Simulation summary

We ran r2SCAN on V2SnO7 [Pa-3, no. 205] and found that its average QTAIM charge of Sn is 2.74 e, its average QTAIM charge of V is 2.34 e and its average QTAIM charge of O is -1.06 e.

We ran r²SCAN+rVV10 on BaLiCsI4 [P2_1/m, no. 11] and found that its average QTAIM charge of Cs is 0.84 e, its average QTAIM charge of Li is 0.88 e, its average QTAIM charge of Ba is 1.52 e and its average QTAIM charge of I is -0.81 e.

When Cu2IBr [I-42d] is calculated with r²SCAN+rVV10, the average QTAIM charge of Cu is 0.45 e, the average QTAIM charge of I is -0.36 e and the average QTAIM charge of Br is -0.54 e.

When Ga2CuIr2MnV2 [P-4m2, no. 115] is calculated with r2SCAN, the average QTAIM charge of V is 1.12 e, the average QTAIM charge of Mn is 0.41 e, the average QTAIM charge of Ir is -1.61 e, the average QTAIM charge of Cu is -0.08 e and the average QTAIM charge of Ga is 0.33 e.

We ran r2SCAN on Ga3AgCa4 [Pmm2, no. 25] and found that its average QTAIM charge of Ca is 1.34 e, its average QTAIM charge of Ag is -1.41 e and its average QTAIM charge of Ga is -1.32 e.

We ran r²SCAN+U on V4MnMgO12 [C2, no. 5] and found that its average QTAIM charge of Mg is 1.78 e, its average QTAIM charge of Mn is 1.67 e, its average QTAIM charge of V is 2.32 e and its average QTAIM charge of O is -1.06 e.

We ran r²SCAN+rVV10 on Cs2SiP2 [Ibam, no. 72] and found that its average QTAIM charge of Cs is 0.74 e, its average QTAIM charge of Si is 1.92 e and its average QTAIM charge of P is -1.70 e.

We ran r2SCAN on Au2IrBa6 [Pnnm, no. 58] and found that its average QTAIM charge of Ba is 0.89 e, its average QTAIM charge of Ir is -2.11 e and its average QTAIM charge of Au is -1.62 e.

We ran r²SCAN+rVV10 on ScCl5 [P2/m, no. 10] and found that its average QTAIM charge of Sc is 2.02 e and its average QTAIM charge of Cl is -0.40 e.

We ran r2SCAN on weberite Pb2Sb2O7 [Ima2, no. 46] and found that its average QTAIM charge of Pb is 1.45 e, its average QTAIM charge of Sb is 3.08 e and its average QTAIM charge of O is -1.29 e.

When Sn2Au2Pd3 [R-3m, no. 166] is calculated with r2SCAN, the average QTAIM charge of Pd is -0.33 e, the average QTAIM charge of Au is -0.31 e and the average QTAIM charge of Sn is 0.81 e.

When Ga4YCa [I-4m2, no. 119] is calculated with r2SCAN, the average QTAIM charge of Ca is 1.38 e, the average QTAIM charge of Y is 1.65 e and the average QTAIM charge of Ga is -0.76 e.

We ran r²SCAN+rVV10 on Ti8MgS16 [P-3m1, no. 164] and found that its average QTAIM charge of Mg is 1.71 e, its average QTAIM charge of Ti is 1.82 e and its average QTAIM charge of S is -1.02 e.

We ran r2SCAN on Al8Cr4Gd [I4/mmm, no. 139] and found that its average QTAIM charge of Gd is 1.43 e, its average QTAIM charge of Cr is -0.49 e and its average QTAIM charge of Al is 0.06 e.

We ran r2SCAN on InHf4C3 [P6_3/mmc, no. 194] and found that its average QTAIM charge of Hf is 1.86 e, its average QTAIM charge of In is -0.94 e and its average QTAIM charge of C is -2.16 e.

We ran r2SCAN on RhBiSrO6 [P-31c, no. 163] and found that its average QTAIM charge of Sr is 1.71 e, its average QTAIM charge of Bi is 2.51 e, its average QTAIM charge of Rh is 1.87 e and its average QTAIM charge of O is -1.01 e.

When DyMn2O5 [Pbam] is calculated with r²SCAN+U, the average QTAIM charge of Dy is 2.24 e, the average QTAIM charge of Mn is 1.91 e and the average QTAIM charge of O is -1.21 e.

When InZnTi6 [P4/mmm, no. 123] is calculated with r2SCAN, the average QTAIM charge of Ti is 0.53 e, the average QTAIM charge of Zn is -1.54 e and the average QTAIM charge of In is -1.65 e.

When C16H12BF4FeNO2 [P-1, no. 2] is calculated with r²SCAN+rVV10, the average QTAIM charge of N is -1.30 e, the average QTAIM charge of H is 0.11 e, the average QTAIM charge of Fe is 0.99 e, the average QTAIM charge of B is 2.52 e, the average QTAIM charge of C is 0.14 e and the average QTAIM charge of O is -1.19 e.

We ran r2SCAN on Sn2CoSc8 [Immm, no. 71] and found that its average QTAIM charge of Sc is 1.08 e, its average QTAIM charge of Co is -3.39 e and its average QTAIM charge of Sn is -2.64 e.

We ran r²SCAN+rVV10 on ScCsCl2F2 [P4/mmm, no. 123] and found that its average QTAIM charge of Cs is 0.86 e, its average QTAIM charge of Sc is 2.21 e, its average QTAIM charge of Cl is -0.76 e and its average QTAIM charge of F is -0.77 e.

When Ni2Fe3SbP6O24 [R3, no. 146] is calculated with r²SCAN+U, the average QTAIM charge of Ni is 1.46 e, the average QTAIM charge of Fe is 2.07 e, the average QTAIM charge of Sb is 3.25 e, the average QTAIM charge of P is 3.90 e and the average QTAIM charge of O is -1.49 e.

When Co7Ce2B3 [P6/mmm, no. 191] is calculated with r2SCAN, the average QTAIM charge of Ce is 1.32 e, the average QTAIM charge of Co is -0.18 e and the average QTAIM charge of B is -0.47 e.

When Hg3PbF8 [Pm-3m, no. 221] is calculated with r2SCAN, the average QTAIM charge of Pb is 1.65 e, the average QTAIM charge of Hg is 1.36 e and the average QTAIM charge of F is -0.72 e.

We ran r²SCAN+U on Np2AcCs2O7 [P2_1, no. 4] and found that its average QTAIM charge of Cs is 0.84 e, its average QTAIM charge of Ac is 2.29 e, its average QTAIM charge of Np is 2.55 e and its average QTAIM charge of O is -1.29 e.

When GaNdBaO4 [P2_12_12_1, no. 19] is calculated with r2SCAN, the average QTAIM charge of Ba is 1.55 e, the average QTAIM charge of Nd is 2.21 e, the average QTAIM charge of Ga is 1.84 e and the average QTAIM charge of O is -1.40 e.

We ran r²SCAN+U on Np2InF8 [C2/m, no. 12] and found that its average QTAIM charge of In is 0.97 e, its average QTAIM charge of Np is 2.65 e and its average QTAIM charge of F is -0.78 e.

We ran r2SCAN on RhMnHf2 [Fm-3m, no. 225] and found that its average QTAIM charge of Hf is 1.43 e, its average QTAIM charge of Mn is -0.87 e and its average QTAIM charge of Rh is -1.99 e.

When Cu3V2Sb4 [P6_3/mmc, no. 194] is calculated with r2SCAN, the average QTAIM charge of V is 0.85 e, the average QTAIM charge of Cu is -0.03 e and the average QTAIM charge of Sb is -0.40 e.

When Pt3Ba8P [R-3m, no. 166] is calculated with r²SCAN+rVV10, the average QTAIM charge of Ba is 0.89 e, the average QTAIM charge of Pt is -1.74 e and the average QTAIM charge of P is -1.87 e.

We ran r²SCAN+U+rVV10 on HfCu2KBr8 [P-1, no. 2] and found that its average QTAIM charge of K is 0.86 e, its average QTAIM charge of Cu is 0.68 e, its average QTAIM charge of Hf is 2.32 e and its average QTAIM charge of Br is -0.57 e.

We ran r²SCAN+rVV10 on CaSr2S3 [P-3m1, no. 164] and found that its average QTAIM charge of Sr is 1.51 e, its average QTAIM charge of Ca is 1.53 e and its average QTAIM charge of S is -1.52 e.